DFT results

Q: What does r2SCAN+rVV10 give for a neutral Bi atom on Si's site in biaxially strained H-passivated Si(001)-2×1 (ε = −3.0%) (2.22 nm² surface cell) (remark: its k-points omit Γ, so the gap may be too wide; the dopant has lost some of that site's bonds)?
A: The top of the occupied states of the slab with Bi in the surface atomic layer, relative to vacuum is -4.85 eV and the lowest unoccupied level of the slab with Bi in the top atomic layer, relative to vacuum is -3.88 eV.

Task: estimate the r2SCAN+rVV10 result for the reaction Ge-O-H* + SiMe3(NMe2) → Ge-O-SiMe3* + HNMe2 (next cycle's ligand exchange; following O-H* + GeCl4 → O-GeCl3* + HCl and then O-GeCl3* + H2O → O-GeCl2(OH)* + HCl and then O-GeCl2(OH)* + H2O → O-GeCl(OH)2* + HCl and then O-GeCl(OH)2* + H2O → O-Ge(OH)3* + HCl; the grafted Ge is bonded to one O of the surface) on α-cristobalite SiO2(101) with 4.9 single silanols per nm² (1.63 nm² cell).
Answer: highest occupied orbital energy E_HOMO of the reacted slab (vacuum level at zero, any gaseous product desorbed) -7.35 eV, E_LUMO of the reacted slab vs. vacuum (any gas-phase product removed) -1.79 eV and Δμ_z per cell (z outward, surface after the step minus surface before, any gaseous product removed) -0.14 e Å

Task: estimate the harmonic transition-state theory on r2SCAN+rVV10//rev-vdW-DF2 result for the reaction Cu(hfac)(cod)* → Cu(cyclo[CCH2CH2CHCHCH2CH2CH])(hfac)* + H* on Al/Cu-terminated θ-CuAl2(101) (cod: 1,5-cyclooctadiene, hfac: hexafluoroacetylacetonate) (remark: the same calculation in rev-vdW-DF2 missed its lab check on barriers; the surface itself rearranges; it probably has a faster way to split).
Answer: decadic logarithm of the forward rate coefficient in s⁻¹ at 200 °C -1.9, decadic logarithm of the forward rate coefficient in s⁻¹ at 300 °C 0.8, decadic logarithm of the forward rate coefficient in s⁻¹ at 400 °C 2.7, log10 of the site-normalized backward rate constant in s⁻¹ at unit coverages, 300 °C 0.5 and base-10 logarithm of the reactive sticking coefficient at 300 °C 0.0

Q: What does DD-PBE0 on HSE06 geometries give for a vacancy of Al next to interstitial H in theta-Al2O3 (space group C2/m) (charge -1, spin 1/2, on the Al site with 4 O at a mean 1.77 Å, about Cs symmetry, nucleus: O with 4 Al at 1.80 to 2.02 Å, 2.61 Å from the atom with the most spin, mean of 2 alike)?
A: The isotropic ¹⁷O hyperfine constant A_iso is -7.82 MHz, the ¹⁷O dipolar hyperfine coupling T (A∥ = a_iso + 2T) is -5.20 MHz, the ¹⁷O C_Q is -0.99 MHz and the ∫(ρ↑ − ρ↓) dV over the atom's Voronoi cell is 0.026 electrons.

Task: estimate the GGA-PBEsol result for HfO2 (polar orthorhombic, No. 29) doped with Mg and Ta on 6.25% and 12.5% of the cation sites respectively (no applied stress, one SQS realization with cell contents Hf26Ta4Mg2O64) (remark: not checked against measurements).
Answer: calculated band gap (counting any defect levels) 3.48 eV

Q: What does r2SCAN meta-GGA give for an In atom (bonded to 6 O at 2.14 to 2.35 Å) in amorphous ternary oxide containing indium and gallium in a mole ratio of 2 to 1 (defect-free, melt-quenched sample 8) (remark: such values missed their lab check, which had only other elements; a learned potential made the glass; the sign means little, as η is near 1)?
A: The ¹¹⁵In NMR quadrupolar coupling parameter C_Q is 175 MHz and the asymmetry parameter η of the electric field gradient tensor is 0.99.

Q: What does r2SCAN meta-GGA give for an O atom (bonded to 2 Ga and 1 Zn at 1.83 to 1.95 Å) (the higher in coupling of 2 such) in amorphous Ga-Zn oxide (Ga:Zn = 5:1) (defect-free, quenched sample 8) (remark: such values missed their lab check; a learned potential made the glass)?
A: The oxygen-17 quadrupolar coupling C_Q is 5.34 MHz and the asymmetry parameter η of the electric field gradient tensor is 0.22.

Q: What does optB88-vdW//rev-vdW-DF2 give for the reaction Ru(hfac)2(CO)2* → Ru(hfac)(CO)2* + hfac* on Ru(0001) precovered with 15.7 Zn per nm² (1.59 nm² cell, hfac: hexafluoroacetylacetonate) (remark: the same calculation in rev-vdW-DF2 missed its lab check on clean surfaces' barriers; the clean surface was searched harder than the layer; DFT didn't follow the whole path; it binds differently on the clean surface; the clean surface's value is doubtful)?
A: The ΔE_TS relative to the clean surface (gas-phase reference for both) is 2.62 eV.